{"formula": "intermediate in the gas-phase ligand-exchange reaction MoCl₅ + Al(N(CH₃)₂)3 → Mo(N(CH₃)₂)Cl₄ + Al(N(CH₃)₂)2Cl", "case": "doublet, old and new bonds simultaneously present", "xc": "PW6B95-D3(BJ)//ωB97X-D3(BJ) (ωB97X-V for some structures)", "remark": "not checked against measurements", "298 K enthalpy referenced to the isolated reactants [kJ/mol]": -154.1}
{"formula": "the reactant complex of the gas-phase ligand exchange TiH2F2 + BH3 → TiH3F + BH2F", "case": "singlet", "xc": "ωB97M-V//ωB97X-D3(BJ)", "remark": "not checked against measurements", "298 K enthalpy referenced to the isolated reactants [kJ/mol]": -195.8}
{"formula": "prereaction complex for the ligand exchange PtF₆(g) + In(CH₃)₃(g) → Pt(CH₃)F₅(g) + In(CH₃)₂F(g)", "case": "triplet multiplicity", "xc": "r²SCAN-D4//ωB97X-D3(BJ)", "remark": "not checked against measurements; strong spin-orbit coupling is left out", "298 K enthalpy referenced to the isolated reactants [kJ/mol]": -323.1}
{"formula": "the reactant complex of the gas-phase ligand exchange W(CH3)3F3 + Al(CH3)3 → W(CH3)4F2 + Al(CH3)2F", "case": "singlet", "xc": "ωB97M-V//ωB97X-D3(BJ)", "remark": "not checked against measurements", "298 K enthalpy referenced to the isolated reactants [kJ/mol]": -56.9}